Computed values

HSE06-D3(BJ)//r²SCAN+rVV10 predicts that the reaction O-[C3H9Si]* + Ru(EtCp)2 → O-Ru(EtCp)* + [C3H9Si]EtCp (Ru(EtCp)2 = bis(ethylcyclopentadienyl)ruthenium) at a full inhibitor layer of (dimethylamino)trimethylsilane (bound by SiMe3(NMe2) + H* → SiC3H9* + C2H7N; 0.7 per nm²) on methylated amorphous SiO2 with 2.8 × 10¹⁴ Si-CH3/cm² and 1.4 × 10¹⁴ OH/cm² (SiOCH model) (1.45 nm² supercell) (remark: not checked against measurements; a higher saddle may lie on the way; from a constrained structure, not a true saddle; one patch of a glass that a learned potential made; the slab may have a lower form) has an energy of the transition state with respect to the separated reactants of 3.29 eV and an E_TS − E_IS, with the adsorbed state as initial state (IS) of 4.11 eV.